Simulation summary

Q: What does OFR2 give for Mo2P3 in Amm2?
A: The theoretical bandgap is 0.0 eV.

Q: What does PBEsol+DMFT give for ScTiSi in P4/nmm?
A: The theoretical bandgap is 0.0 eV.

Q: What does BEEF-vdW give for Ga₄Co₂Zr₃ in #12?
A: The theoretical bandgap is 0.0 eV.

Task: estimate the HSE03 result for a ZnIrLa(010) slab in #62 (8.3 Å thick film).
Answer: theoretical bandgap 0.0 eV

Task: estimate the r²SCAN+SOC result for InZnLa₂ in #123.
Answer: theoretical bandgap 0.0 eV

Task: estimate the DFT (PBEsol) result for Al₆Ga₂Fe in #189.
Answer: theoretical bandgap 0.0 eV

Task: estimate the mBEEF result for Sc₂Te₃ in #70.
Answer: theoretical bandgap 0.5 eV

Task: estimate the r²SCAN+SOC result for Cd₂RbCsAs₂ in #99.
Answer: theoretical bandgap 0.5 eV